| Crystal | Symmetry | Method | Result |
|---|---|---|---|
| BaCrS3 | Cm, No. 8 | DFT (r2SCAN) | mean Bader charge (Ba) 1.55 e; mean Bader charge (Cr) 1.40 e; mean Bader charge (S) -0.98 e |
| HfGeSi | Cmcm, No. 63 | DFT (r2SCAN) | mean Bader charge (Hf) 1.49 e; mean Bader charge (Ge) -0.88 e; mean Bader charge (Si) -0.60 e |
| 2H-CuGaO2 | - | DFT (r2SCAN) | mean Bader charge (Cu) 0.58 e; mean Bader charge (Ga) 1.99 e; mean Bader charge (O) -1.29 e |
| MnNi7As2 | I4/mmm, No. 139 | DFT (r2SCAN) | mean Bader charge (Mn) 0.71 e; mean Bader charge (Ni) -0.03 e; mean Bader charge (As) -0.23 e |
| Mg2PdBi2 | Ibam, No. 72 | DFT (r2SCAN) | mean Bader charge (Mg) 1.52 e; mean Bader charge (Pd) -1.17 e; mean Bader charge (Bi) -0.94 e |
| C14H24O2 | P2_1, No. 4 | r²SCAN+rVV10 | mean Bader charge (C) 0.11 e; mean Bader charge (H) 0.03 e; mean Bader charge (O) -1.20 e |
| LaNiSn | C2/m, No. 12 | DFT (r2SCAN) | mean Bader charge (La) 1.36 e; mean Bader charge (Ni) -0.70 e; mean Bader charge (Sn) -0.66 e |
| V2Mo3Al | C2/m, No. 12 | DFT (r2SCAN) | mean Bader charge (V) 0.47 e; mean Bader charge (Mo) -0.48 e; mean Bader charge (Al) 0.48 e |
| Hf3Co8Au | P3m1, No. 156 | DFT (r2SCAN) | mean Bader charge (Hf) 1.54 e; mean Bader charge (Co) -0.46 e; mean Bader charge (Au) -0.94 e |
| Pd3AgZn | C2/m, No. 12 | DFT (r2SCAN) | mean Bader charge (Pd) -0.22 e; mean Bader charge (Ag) 0.11 e; mean Bader charge (Zn) 0.53 e |
| Sc6GeTe3Se2 | C2/m, No. 12 | DFT (r2SCAN) | mean Bader charge (Sc) 1.57 e; mean Bader charge (Ge) -2.16 e; mean Bader charge (Te) -1.36 e; mean Bader charge (Se) -1.58 e |
| C15H15NO6S | P-1, No. 2 | r²SCAN+rVV10 | mean Bader charge (C) 0.28 e; mean Bader charge (H) 0.10 e; mean Bader charge (O) -1.26 e; mean Bader charge (N) -1.34 e; mean Bader charge (S) 3.14 e |
| CaPt6Ga4 | P-6m2, No. 187 | DFT (r2SCAN) | mean Bader charge (Ca) 1.47 e; mean Bader charge (Pt) -0.72 e; mean Bader charge (Ga) 0.72 e |
| LaRu2RhGa4 | R-3m, No. 166 | DFT (r2SCAN) | mean Bader charge (La) 1.50 e; mean Bader charge (Ru) -0.81 e; mean Bader charge (Rh) -0.66 e; mean Bader charge (Ga) 0.20 e |
| Ag6ZnSn | P-1 | DFT (r2SCAN) | mean Bader charge (Ag) -0.10 e; mean Bader charge (Zn) 0.31 e; mean Bader charge (Sn) 0.31 e |
| Rh5Pt12Ag | C2/m, No. 12 | DFT (r2SCAN) | mean Bader charge (Rh) 0.27 e; mean Bader charge (Pt) -0.13 e; mean Bader charge (Ag) 0.28 e |